First-principles data

| Formula | Space group | Method | Electronic density of states at the Fermi level N(EF) [per eV per atom] |
|---|---|---|---|
| Y₂MnCu₃Ga₄ | P4̄m2, tetragonal | r2SCAN | 0.43 |
| Cr₂FeN | Cmcm, orthorhombic | r2SCAN | 0.42 |